DFT results

[r2SCAN] low-density non-crystalline InGaZnO₄ (mass density 5.53 g/cm³), O atom (bonded to 1 In and 1 Ga at 1.80 to 2.00 Å), defect-free quenched configuration #6 (remark: such values missed their lab check; a learned potential made the glass): ¹⁷O quadrupolar coupling constant C_Q = 4.85 MHz, quadrupole asymmetry parameter η = 0.25
[optB88-vdW//rev-vdW-DF2] decomposition of adsorbed C₂H₅ to adsorbed CH₃ and adsorbed CH₂ on the Ru(10-15) surface (remark: not checked against measurements): reaction energy at infinite separation of the adsorbed species = -0.21 eV
[PBE0-D3(BJ)] gas-phase reaction Sc(OEt)3 + H2O → Sc(OH)(OEt)2 + EtOH (remark: not checked against measurements; the saddle lies below the separated products; the reactants first form a complex; the barrier from the reactants' complex may be much higher): enthalpy of activation at 298 K (one step, relative to separated reactants) = -74.6 kJ mol⁻¹, entropic term ΔS‡ of the one-step barrier at 298 K and 1 bar, measured from separated reactants = -174 J/(mol K)
[PBE0-D3(BJ)/SMD//B3LYP-D4 with no outer waters] aqueous half-reaction [SnF3(OH)3]²⁻ + 2 H⁺ + 2 e⁻ ⇌ [SnF3(OH)]²⁻ + 2 H2O (remark: the same calculation in ωB97M-V/SMD missed its lab check; the method's mean absolute error on like measurements is 0.38 V): standard reduction potential vs. SHE = -0.01 V
[r²SCAN+rVV10] one Pb atom on free-standing pristine monolayer 1T-TiS2 (remark: this method missed its lab check): binding energy at the global-minimum site with respect to the free atom, positive if bound = 3.29 eV, transition-state energy relative to the isolated atom, for passage through the sheet = 1.76 eV, ΔE at the most stable site vs. bulk Pb = -0.19 eV, energy relative to bulk Pb at the transition state for passing through = 4.87 eV
[transition-state theory on optB88-vdW//r²SCAN+rVV10] hydroxylated monoclinic ZrO2(-111), with 4.5 bridging OH per nm², reaction C5H7O2* + H2O → Hacac + OH* at a full inhibitor layer of acetylacetone (enol) (bound by Hacac + OH* → C5H7O2* + H2O; 3.0 per nm²), 1.33 nm² cell, gas at 10 Pa (remark: r2SCAN+rVV10 missed its lab check on layers' densities and losses; an upper limit; the loss may only thin the layer): base-10 logarithm of the per-site net rate in s⁻¹ at 150 °C, assuming no competing reactions = -8.6, base-10 logarithm of the per-site net rate in s⁻¹ at 250 °C, assuming no competing reactions = -6.9, base-10 logarithm of the per-site net rate in s⁻¹ at 350 °C, assuming no competing reactions = -5.7, base-10 logarithm of the per-site net rate in s⁻¹ at 450 °C, assuming no competing reactions = -4.9
[transition-state theory on r²SCAN+rVV10] slab of Si(111) whose top-layer atoms are each capped with one H, etch step (*Si)3Si• + NF3(g) → (*Si)3SiF + NF2(g) (the dangling bond taking F from NF3), 1.15 nm² surface cell (remark: this method missed its lab check on barriers; semilocal DFT tends to lower or remove radicals' barriers): log10 of the forward rate per vacant site (s⁻¹) from the gas at a reactant partial pressure of 1 Torr and 25 °C = 2.7, log10 of the forward rate per vacant site (s⁻¹) from the gas at a reactant partial pressure of 1 Torr and 250 °C = 2.9, log10 of the forward rate per vacant site (s⁻¹) from the gas at a reactant partial pressure of 1 Torr and 600 °C = 3.2, log10 k (k in s⁻¹, reaction from the adsorbed state, 25 °C) = 10.7, log10 k (k in s⁻¹, reaction from the adsorbed state, 250 °C) = 11.6
[r²SCAN+rVV10] a-SiCN:H with 39 at.% H (modeled as Si₃₆N₂₂C₂₈H₅₄), reaction Si-N + H2S → Si-SH + H-N of one molecule with one Si-N bond, one 1.79 Å bond screened for low product energy, nearest neighbours 4 N for the attacked Si and 3 Si for the leaving N, whose remaining bonds lie 112° and 127° from this one (remark: the glass is a bond-switching model): ZPE correction to the energy of the reactant complex (relative to the isolated molecule and pristine glass) = 0.05 eV, zero-point energy correction to the transition-state energy relative to the free gas and the empty glass = 0.01 eV, zero-point energy correction to the reaction energy (relative to the free gas and the empty glass) = 0.16 eV
[HSE06 ΔSCF on r²SCAN+rVV10 geometries] OH-terminated amorphous HfO₂ (6.7 OH nm⁻²), Cl atom (bonded to 3 F, and to O of the surface) of intact adsorbed ClF3, adsorption density 0.84 nm⁻² (remark: not checked against measurements; one small patch, and a learned potential made the glass; at best metastable, as a reacted form is lower; less sure, as electrons probably drifted into a level that the hole pulls down): Cl 2p3/2 XPS peak shift in binding energy, referenced to Cl with 3 bonded F neighbours in ClF₃ vapour = -4.44 eV
[HSE06 + transition-state theory with a kT/h prefactor] an O vacancy near the interface of amorphous SiO2 on amorphous InGaZnO4, 5.9 Å into the amorphous SiO2 from interface 2, total charge 0, reaction: Si-Si + HF → Si-F + H-Si (remark: one path at one site in one model; the reactants have a lower arrangement; not checked against measurements): decadic logarithm of the forward rate constant in 1/s, corrected for zero-point energy, at 125 °C = -6.5, decadic logarithm of the forward rate constant in 1/s, corrected for zero-point energy, at 400 °C = 1.7
[PBEsol ΔSCF on HSE06 geometries] Al₂O₃/Al₀.₂₅Ga₀.₇₅N(0001) interface, O atom (bonded to 4 Al at 1.83 to 2.01 Å; 2.2 Å from the defect's centre; 2.6 Å into the amorphous Al2O3 from the interface at the Ga face (0001) of Al0.25Ga0.75N) at an O vacancy (charge +2; 0.8 Å into the amorphous Al2O3 from the interface at the Ga face (0001) of Al0.25Ga0.75N) in a stack (remark: atoms' shifts narrowly missed their lab check; one small model of the interface; the glass has partly ordered): O 1s chemical shift relative to the same atom in the absence of the defect = 1.29 eV, initial-state contribution to the O 1s core-level shift relative to the same atom without the defect = 1.53 eV, final-state term of ΔEB(O 1s) relative to the same atom in the defect-free model = -0.24 eV
[a mean-field microkinetic model on optB88-vdW//rev-vdW-DF2 (worse than guessing on published processes)] ABC-type thermal ALD of NiSi on Ni/Si-terminated NiSi(111) (A = Ni(iPr-dad)2, B = SiH₄, C = H₂), doses: 10 Pa for 2 s then 100 Pa for 10 s then 100 Pa for 10 s, with 5 s purges, iPr-dad: 1,4-diisopropyl-1,4-diazabutadiene (remark: this model missed its lab check; growth from the precursor alone may be false; the model has no sink for the precursor's carbon, so any that stays limits growth; self-limited growth, off the film's composition, with solid SiC favoured): net Ni deposition per ALD cycle at 400 °C = 0.86 atoms/nm², net Si deposition per ALD cycle at 400 °C = 1.7 atoms/nm²